CsMgI3 (P63/mmc): calculated and measured properties

Band gap. In the lab it is 4.8 eV (CsNiCl3 type, approximate value). Calculations give 5.31 eV with DD-r²SCANH, 3.70 eV with rSCAN, 3.76 eV with r²SCAN+D4, 5.31 eV with TASK, 3.03 eV with PBEsol, 5.79 eV with GLLB-SC, 5.30 eV with G0W0 with spin-orbit coupling, 3.72 eV with r2SCAN, 4.05 eV with HSE06, 5.40 eV with GW (G₀W₀@r²SCAN), 5.14 eV with DD-RSH-CAM with spin-orbit coupling, 3.05 eV with vdW-DF-cx, 3.01 eV with LDA and 3.20 eV with PBE.